{"formula": "RuO4* → RuO3* + O* on Ru(0001) with 9.8 × 10¹⁴ O atoms/cm² present beforehand", "case": "cell cross-section 1.02 nm^2", "xc": "harmonic transition-state theory on optB88-vdW//rev-vdW-DF2", "remark": "the same calculation in rev-vdW-DF2 missed its lab check on clean surfaces' barriers; the saddle has no imaginary mode on a rigid slab; the layer rearranges into a higher form than its reference, and a lower one may exist", "log10 of the rate constant of the forward reaction in s⁻¹ at 200 °C": 10.4, "log10 of the rate constant of the forward reaction in s⁻¹ at 300 °C": 10.8, "log10 of the rate constant of the forward reaction in s⁻¹ at 400 °C": 11.0, "log10 of the backward rate constant in site⁻¹ s⁻¹ at 300 °C and unit coverages": 3.0, "log10 of the reactive sticking probability at 300 °C, assuming no blocking by the layer": 0.0}
{"formula": "Ti-doped InGaZnO4 (R3m, 11.1% of Zn sites substituted, 1.4×10²¹ cm⁻³)", "case": "layered Ga/Zn ordering, periodically repeated neutral impurities, r2SCAN lattice of the pure host crystal, spin-orbit coupling not included", "xc": "LAK on r2SCAN geometries", "remark": "the same calculation in HSE06 missed its lab check", "calculated Eg(charged) − Eg(neutral) for the undoped host with as many extra electrons in jellium [eV]": 0.017, "absorption-edge blueshift for the pristine host with as many added electrons and a uniform compensating background [eV]": 1.343, "Drude effective mass of the pure host with as many conduction electrons on a homogeneous positive background [m₀]": 0.465, "bare plasma frequency ωp of the dopant-free host with equally many electrons in jellium [eV]": 2.01}
{"formula": "β-trisilicon tetranitride", "sg": "P63/m, hexagonal", "case": "C_Si–H_i pair, μ_tot(q = -1) = 0 μB, μ_tot(q = -2) = 1 μB", "xc": "HSE06", "remark": "it has rearranged away from the named sites; one charge is never the lowest (negative U); one vibration describes it poorly; from an extrapolated curve; such barriers missed their lab check, and real ones can be far lower", "classical e⁻ capture barrier (CCD curve crossing, q_initial = -1) [eV]": 0.43, "non-radiative electron-capture barrier by Marcus theory, starting from charge state -1 [eV]": 0.19, "Marcus barrier for hole capture in charge state -2 [eV]": 0.87}
{"formula": "Cl-terminated Si0.5Ge0.5(100)-(2×1) (one Cl per dimer atom)", "case": "reaction Cl* + SiH3Me → H* + SiH2MeCl (SiH3Me = methylsilane), simulation cell cross-section 1.22 nm²", "xc": "ωB97M-V//r2SCAN+rVV10", "remark": "not checked against measurements; one random arrangement of the alloy", "reaction energy from the separated reactants to the adsorbed products [eV]": -0.57, "net reaction energy with reactants and products at infinite separation [eV]": -0.38, "reaction energy for desorption of the gaseous product [eV]": 0.19}
{"formula": "MoBr4* → MoBr3* + Br* on Mo(110) with 5.3 × 10¹⁴ Br atoms/cm² present beforehand", "case": "cell cross-section 1.12 nm^2", "xc": "optB88-vdW//rev-vdW-DF2", "remark": "the same calculation in rev-vdW-DF2 missed its lab check on clean surfaces' barriers; the barrier may be too high, as the path starts above the reactants' lowest state; no saddle, and the path may rise further", "apparent activation energy along the proposed path, relative to the reactant in the gas phase [eV]": -2.89}
{"formula": "polar o-HfO2 (Pca2_1) with a cation sublattice that is 6.25% Mo and 3.12% vacant, the vacancies compensating the Mo", "case": "zero stress, one Hf29Mo2O64 special quasirandom structure (SQS)", "xc": "HSE06", "remark": "not checked against measurements", "calculated band gap (counting any defect levels) [eV]": 3.24}
{"formula": "polar orthorhombic (Pca21) HfO2 with Er on 12.5% of the cation sites and compensating vacancies on 3.12% of the O sites", "case": "fully relaxed at zero stress, one Hf28Er4O62 special quasirandom structure, uniform switching path that exchanges the polar and spacer layers", "xc": "r2SCAN", "remark": "not checked against measurements", "energy barrier to polarisation reversal, ΔEb [meV per formula unit]": 49.9, "energy of the polarization-reversed state with respect to the starting state, for a fixed dopant arrangement [meV per formula unit]": 38.6, "½ΔP on switching, c-axis component [μC cm⁻²]": 42.0}
{"formula": "non-crystalline In–Ga–Zn oxide with [In]:[Ga]:[Zn] = 1:2:1", "case": "O atom (neighbours Zn at 1.96 Å (which has 4 O), In at 2.10 Å (5 O), Ga at 2.14 Å (5 O), In at 2.16 Å (6 O)), sample 2, generated by quenching, no defect introduced, smeared by 1 eV, energy axis anchored to the peak position measured for ZnO", "xc": "r2SCAN with half a core hole", "remark": "not checked against measurements; a learned potential made the glass", "maximum cross-section σ_max of the 1st of 2 O K-edge absorption peaks [Mb]": 1.04, "oxygen K-edge photoabsorption cross section at peak 2 of 2 [Mb]": 1.05}
{"formula": "non-crystalline In–Ga–Zn oxide with [In]:[Ga]:[Zn] = 2:1:2", "case": "O atom (bonded to 1 In, 1 Ga and 1 Zn; 3.71 Å from the defect) at an O vacancy (charge 0; the missing O was bonded to 3 In; nearest metals In at 1.8 Å, In at 1.9 Å, In at 2.5 Å, In at 3.2 Å and Zn at 3.5 Å)", "xc": "LAK on r2SCAN geometries", "remark": "such values missed their lab check; a learned potential made the glass", "¹⁷O C_Q [MHz]": 3.57}
{"formula": "free-standing Hf0.5Zr0.5O2 slab (parent phase: tetragonal P42/nmc, orientation: (001), cation layers: 6)", "case": "indices in the a, b, c = 3.6, 3.6, 5.2 Å setting, Hf/Zr alternating plane by plane, after adsorption of 1 HCl per side per 26 Å² cell", "xc": "r2SCAN+rVV10", "remark": "not checked against measurements; the film left that phase as it relaxed, and what it became depends on the search; sensitive to the arrangement of H; the k-mesh can miss a band edge", "mean ionization potential (IP) of the top and bottom surfaces [eV]": 7.88, "χ (mean of both faces) [eV]": 3.95, "calculated band gap (counting any surface states) [eV]": 3.93}
{"formula": "CO adsorbed at the Ru/Si-terminated (110) face of CsCl-type RuSi", "xc": "r2SCAN+rVV10//rev-vdW-DF2", "remark": "the same calculation in rev-vdW-DF2 missed its lab check", "adsorption energy (negative values indicate binding) [eV]": -1.87, "formation energy E_f with respect to gaseous CH4, H2O and H2 [eV]": 1.20}
{"formula": "fluorinated monoclinic ZrO2(-111), with 18.0 F per nm²", "case": "etch step *ZrF4 + HF(g) → *ZrF4-F + H (on 1 O) (HF splitting its H-F bond), at a site with one Zr that starts bonded to O at 1.97, O at 1.99, O at 2.24, F at 2.02, F at 2.07, F at 2.16 and F at 2.36 Å, 1.33 nm² cell", "xc": "HSE06-D3(BJ)//r2SCAN+rVV10", "remark": "not checked against measurements; the surface is metastable, as it has a lower form", "energy barrier from the adsorbed reactants to the transition state [eV]": 1.22, "saddle-point energy relative to the separated-reactant asymptote [eV]": 0.55}
{"formula": "Mn at the Σ5 (210)[001] symmetric tilt grain boundary in fcc Cu", "case": "1.17 at/nm² of solute", "xc": "RPBE", "remark": "the same calculation in r2SCAN missed its lab check", "impurity segregation energy at its preferred segregation site, relative to its preferred site in bulk copper (negative if bound) [eV]": -0.18}
{"formula": "SiH3SiH2 adsorbed on Ni/Si-terminated NiSi(111) precovered with 1.9 acac per nm²", "case": "1.54 nm² cell, acac: acetylacetonate", "xc": "rev-vdW-DF2", "Bader charge on the adsorbate (net) [e]": -0.05, "adsorption-induced work function change [eV]": 0.10, "highest adsorbate normal-mode frequency (harmonic approximation) [1/cm]": 2155}
{"formula": "polar Pca2₁ HfO2 with cation-site fractions of 3.12% Gd and 3.12% Nb", "case": "stress-free, one Hf30GdNbO64 SQS, homogeneous ferroelectric reversal along the tetragonal-mediated path", "xc": "LDA", "remark": "the same calculation in r2SCAN+rVV10 missed its lab check; real films switch at far lower fields", "intrinsic coercive field for forward switching, from the steepest slope of the energy path [MV/cm]": 17.2, "intrinsic coercive field from the maximum slope of the switching path, backward [MV/cm]": 17.3}
{"formula": "reaction of RhCl* with H* forming Rh* and HCl* on Rh(211)", "xc": "RPBE//rev-vdW-DF2", "remark": "freeing the products takes more than this barrier; only an estimate, as no saddle converged; a reactant or product has no intact minimum", "ΔE‡ from the separately adsorbed reactants [eV]": 1.68}